Crystal; Symmetry; Method; Remark; Result
BaMg2Ir; Cmcm; r2SCAN; -; "elastic tensor component C44 18.0 GPa; elastic tensor component C55 35.4 GPa; elastic tensor component C66 22.2 GPa"
LiTiP2O7; P21; r²SCAN+U; -; CBM effective mass 17.00 m0
Na2InCl5; Cmcm, #63; r²SCAN+rVV10; -; ΔE_f -1.8 eV/atom
ScCoGa; P63/mmc, #194; r2SCAN; -; volume 16 Å^3/atom
C8H4O8Pb2; P-1; HSE06; -; computed E_g 5.0 eV
Rb3PaU3Te8; R-3m, #166; r²SCAN+rVV10; -; ΔE_f -1.2 eV/atom
NaCo(SO4)F·2H2O; P21/m; r²SCAN+U; -; "largest spin magnetic moment in an atom-centered sphere 2.61 Bohr magnetons; energy by which the best altermagnetic configuration is favored over the best non-altermagnetic one -9.3 meV per magnetic atom"
K2CrO3(SO4); P21/c; r2SCAN; -; "occupation n_2p per O atom 4.8; DOS-weighted average of E − E_VBM over occupied O 2p states -2.40 eV"
LiNb(PO4)2; C2/m, #12; HSE06; -; computed E_g 4.4 eV
Nb3CoAl3Ge2; P-62m, #189; r2SCAN; -; "plasma energy 2.23 eV; square root of the mean-square Fermi velocity 3.17 ×10⁵ m/s; ρλ 32.7 ×10⁻¹⁶ Ω m²; lowest plasma frequency ω_p 1.87 eV; max. plasma freq. 2.81 eV; resistivity–mean free path product along the best axis 20.1 ×10⁻¹⁶ Ω m²"
BaZnAlF7; P21/c, #14; r2SCAN; -; "principal EFG component V_zz at the Ba site 6.56 ×10²¹ V/m²; asymmetry parameter η of the Ba EFG tensor 0.80; modulus of the barium nuclear quadrupole coupling e²Qq/h 37.4 MHz; position of the highest-frequency peak in the barium NQR spectrum 20.6 MHz; principal EFG component V_zz at the Zn site 2.19 ×10²¹ V/m²; asymmetry parameter η of the Zn EFG tensor 0.60"
MnF4; C2/c, #15; HSE06; -; computed E_g 3.5 eV
Hf3Rh2Pd; P4/mmm; r2SCAN; -; ΔE_f -0.8 eV/atom
ZnSnSbAs; R3m, #160; r²SCAN+rVV10; -; "shear modulus 28.2 GPa; Young's modulus 71.5 GPa; Poisson's ratio 0.27; mass density 5.68 g/cm³; bulk modulus B 51.9 GPa; universal anisotropy index A^U 0.74"
Ni3As; Cmcm, #63; r2SCAN; -; volume 12 Å^3/atom
NaTl2InBr6; R-3, #148; r²SCAN+rVV10; -; "modulus of the bromine nuclear quadrupole coupling e²Qq/h 170 MHz; position of the highest-frequency peak in the bromine NQR spectrum 85.1 MHz"
Nb2CoRh; P4/mmm, #123; r2SCAN; -; volume 15 Å^3/atom
NaLiThF6; P42nm, #102; r2SCAN; -; bandgap (r2SCAN, SOC not included) 7.49 eV
ScMnRu2C; P4/mmm, #123; r2SCAN; -; "principal EFG component V_zz at the Sc site -1.20 ×10²¹ V/m²; asymmetry parameter η of the Sc EFG tensor 0.00; modulus of the scandium nuclear quadrupole coupling e²Qq/h 6.36 MHz; position of the highest-frequency peak in the scandium NQR spectrum 1.36 MHz; principal EFG component V_zz at the Mn site -9.64 ×10²¹ V/m²; asymmetry parameter η of the Mn EFG tensor 0.00"
In5GaS6; P21/m, #11; HSE06; -; "computed smallest direct band-gap energy E_g,dir 1.64 eV; computed electronic band gap E_g with SOC included 1.61 eV"
C6H10BaNiO11; Cc, #9; r²SCAN+U+rVV10; -; "occupation n_5p per Ba atom 6.0; DOS-weighted average of E − E_VBM over occupied Ba 5p states -10.34 eV; occupation n_3d per Ni atom 8.2; DOS-weighted average of E − E_VBM over occupied Ni 3d states -2.03 eV; occupation n_1s per H atom 0.5; DOS-weighted average of E − E_VBM over occupied H 1s states -5.98 eV"
Y3GeSe2; Immm; r2SCAN; -; bulk modulus B 76 GPa
La6AsP2S3; C2/m; r²SCAN+rVV10; -; "elastic tensor component C11 179 GPa; elastic tensor component C12 29.0 GPa; elastic tensor component C13 32.7 GPa; elastic tensor component C22 142 GPa; elastic tensor component C23 75.0 GPa; elastic tensor component C33 134 GPa"
Cd(CH4N2S)2(SCN)2; P-1, #2; r²SCAN+rVV10 shifted to the HSE06 gap; -; "energy at which direct absorption first reaches 1 per micrometre 4.80 eV; computed offset of the absorption onset above the band gap 0.16 eV; energy at which direct absorption first reaches 10 per micrometre 4.98 eV; direct optical absorption coefficient α at λ = 589 nm 0.00 per μm; ideal PCE at 0.5 μm absorber thickness (direct transitions only) 0.0 %"
Ta2Ni21B6; Fm-3m; r2SCAN; -; DOS at E_F 0.64 per eV per atom
LaO(NO3); Pmmn, #59; r2SCAN; -; mass density 4.65 g/cm³
Os2B3; P63/mmc, #194; r2SCAN; -; volume 10 Å^3/atom
CaLa2Co2; Cmmm, #65; r2SCAN; -; "elastic tensor component C11 59.5 GPa; elastic tensor component C12 19.6 GPa; elastic tensor component C13 19.6 GPa; elastic tensor component C22 22.7 GPa; elastic tensor component C23 16.8 GPa; elastic tensor component C33 55.6 GPa"
Mn2FeWO6; P1; r²SCAN+U; -; "elastic tensor component C24 -5.9 GPa; elastic tensor component C25 3.0 GPa; elastic tensor component C26 -6.1 GPa; elastic tensor component C34 -4.8 GPa; elastic tensor component C35 13.7 GPa; elastic tensor component C36 -5.3 GPa"
CaMgPdGe2; I-4m2, #119; r2SCAN; -; "ε_1 at 633 nm 1.6; ε_2 at 633 nm 16"
Sc2ZrN2; Immm, #71; r2SCAN; metallic, and in good metals electrons carry most of the heat; "Wiedemann–Franz estimate of κ_e at T = 300 K 26 W/m-K; ratio of bulk modulus to shear modulus 1.50; longitudinal wave speed c_L 7.92 km/s; transverse elastic wave velocity v_t 4.71 km/s; average elastic wave velocity v_m 5.21 km/s; Debye temperature θ_D 641 K; minimum lattice thermal conductivity 1.6 W/m-K"
Cd2ZrF8; I-42m, #121; r2SCAN; -; "density of states effective mass for electrons 0.58 m0; effective DOS N_c (T = 300 K) 1.1e+19 cm⁻³; energy distance from the lowest conduction band to the next 1.50 eV; hole eff. mass 3.4 m0; DOS effective mass m*_DOS (holes) 11 m0; valence-band effective DOS at 300 K 8.6e+20 cm⁻³"